{"formula": "In4 S1 Se3", "case": "Cl_S center (site 2 of 2) in a sheet, substituted fraction x = 1/4", "xc": "DFT-HSE06", "remark": "doubtful", "work function φ [eV]": 4.16}
{"formula": "Al3 Co2 Ni1 (101)", "sg": "P4/mmm, #123", "case": "10.7 Å thin film", "xc": "EV93", "work function φ [eV]": 3.70}
{"formula": "Ag1 Au1 In1 Y1", "case": "(110)-cut slab, ≈10 Å thick, Ag → Pd substitution at the outermost Ag sites", "xc": "vdW-DF-C09", "work function φ [eV]": 3.33}
{"formula": "Ir2 Ru1 Si2 (10-11)", "sg": "P-3m1, #164", "case": "11.4 Å thin film", "xc": "DFT-PBEsol", "work function φ [eV]": 4.83}
{"formula": "Fe1 La1 Sn3 (100)", "sg": "I4mm, #107", "case": "4.7 Å thin film", "xc": "DFT-PBEsol", "work function φ [eV]": 4.06}
{"formula": "Ga2 Y3 Zn1 (110)", "sg": "P4/mmm, #123", "case": "7.4 Å thin film", "xc": "DFT-r2SCAN", "remark": "doubtful: the cell's symmetry or starting geometry may have kept it from a lower structure", "work function φ [eV]": 3.65}
{"formula": "CoSeS", "sg": "P213", "case": "(001) surface, 8.3 Å film", "xc": "v2-sregTM", "work function φ [eV]": 4.78}
{"formula": "Si2 V2 W1 (100)", "sg": "P4/mbm, #127", "case": "12.9 Å thin film", "xc": "DFT-r2SCAN", "work function φ [eV]": 4.73}
{"formula": "YTe2", "sg": "P4/nmm", "case": "(100) surface, 19.7 Å film", "xc": "DFT-PBEsol", "work function φ [eV]": 5.01}
{"formula": "Ga1 Pt3", "case": "(101)-cut slab, ≈9 Å thick, Pt → Co substitution at the outermost Pt sites", "xc": "EV93", "work function φ [eV]": 4.21}
{"formula": "Ag2 Sr1 Zn1 (11-20)", "sg": "R-3m, #166", "case": "6.8 Å thin film", "xc": "DFT-HSE06", "work function φ [eV]": 3.47}
{"formula": "Ti1 W2 (001)", "sg": "I4/mmm, #139", "case": "9.5 Å thin film", "xc": "HSE12s", "work function φ [eV]": 4.00}
{"formula": "Ag5 Ga4 (110)", "sg": "I4/mmm, #139", "case": "7.0 Å thin film", "xc": "GAM", "work function φ [eV]": 4.18}
{"formula": "As1 Mg1 Pd2", "case": "(001)-cut slab, thickness ≈ 8 Å, indices referred to the ordered cell, In substituted for the outermost Mg", "xc": "DFT-PBEsol", "work function φ [eV]": 4.66}
{"formula": "RuPtAl4", "sg": "R-3m", "case": "(11-20) surface, 4.1 Å film", "xc": "AM05", "work function φ [eV]": 4.13}
{"formula": "Al1 Cu2 Ni1 (11-20)", "sg": "R3m, #160", "case": "5.2 Å thin film", "xc": "HISS", "work function φ [eV]": 4.03}
{"formula": "Cu2 In2 Sb1 (110)", "sg": "C2/m, #12", "case": "10.5 Å thin film", "xc": "DFT-r2SCAN", "work function φ [eV]": 4.43}
{"formula": "Sb1 Se1", "sg": "C2/m, #12", "case": "nanosheet, 3 monolayers", "xc": "r²SCAN+rVV10", "work function φ [eV]": 4.81}
{"formula": "S4 Se4 Sn3 Ta1", "sg": "Pm, #6", "case": "nanosheet, 3 monolayers", "xc": "rVV10", "remark": "doubtful", "work function φ [eV]": 5.68}
{"formula": "Al7 La6 (10-11)", "sg": "R-3m, #166", "case": "5.0 Å thin film", "xc": "DFT-HSE06", "work function φ [eV]": 2.69}
{"formula": "Co2 Se3", "case": "(0001)-cut slab, ≈10 Å thick, Co → Mn substitution at the outermost Co sites", "xc": "DFT-HSE06", "remark": "doubtful: the cells may differ in a second way, such as a distortion that only some of them made, so their differences needn't come from the stated change", "work function φ [eV]": 5.60}
{"formula": "LaFeCN", "sg": "P4/nmm", "case": "(100) surface, 7.2 Å film", "xc": "DFT-PBEsol", "work function φ [eV]": 3.01}
{"formula": "Ca3 Cu1 Rh1 (001)", "sg": "Pmmn, #59", "case": "12.9 Å thin film", "xc": "HISS", "work function φ [eV]": 3.14}
{"formula": "Ag2GaAl4", "sg": "R-3m", "case": "(11-20) surface, 7.5 Å film", "xc": "r²SCAN+D3(BJ)", "work function φ [eV]": 4.30}
{"formula": "Al6 Sc2 Zr1 (10-10)", "sg": "P6/mmm, #191", "case": "13.3 Å thin film", "xc": "DFT-HSE06", "work function φ [eV]": 4.31}
{"formula": "Cr1 Pd4", "case": "(001)-cut slab, approximately 8 Å thick", "xc": "DFT-PBEsol", "remark": "not the ground state", "work function φ [eV]": 4.93}
{"formula": "O1 Zr3", "case": "(11-20)-cut slab, ≈11 Å thick, Zr → Hf substitution at the outermost Zr sites", "xc": "MVS", "work function φ [eV]": 3.55}
{"formula": "V2IrC", "sg": "R3m", "case": "(11-20) surface, 7.1 Å film", "xc": "HSEsol", "work function φ [eV]": 4.19}
{"formula": "Ti2TaCu6", "sg": "P6/mmm", "case": "(10-10) surface, 12.6 Å film", "xc": "DFT-PBEsol", "work function φ [eV]": 4.74}
{"formula": "Rh3Ni4", "case": "(001) film, about 12 Å thick ({100} on the underlying cubic axes), with Ir for the outermost Rh", "xc": "DFT-r2SCAN", "remark": "doubtful", "work function φ [eV]": 5.58}
{"formula": "Ge1 Ru1 Sc2 Si1 (010)", "sg": "C2/m, #12", "case": "8.1 Å thin film", "xc": "DFT-PBEsol", "work function φ [eV]": 4.04}
{"formula": "Ba1 Pt1 Sr1 Zn1 (11-20)", "sg": "R3m, #160", "case": "4.4 Å thin film", "xc": "DFT-PBEsol", "work function φ [eV]": 2.60}